Calculated properties

compound & space group & method & remark & elastic Debye temperature [K] \\
\hline
trigonal sodium lithium beryllium arsenide (NaLiBe₂As₂) & P3̄m1 & PBEsol & - & 429.6 \\
monoclinic Ag4 Ge1 Mg2 Se8 Sn1 & C2 & PET-MAD-S 1.6 (machine-learned potential) & - & 172.8 \\
BiGaO3 & R-3 & PBEsol & doubtful: it relaxed to a cell whose proportions differ from the given one's by over 8% & 256.7 \\
MoPt2Ge3 & Pmc21 & PBEsol & - & 348.3 \\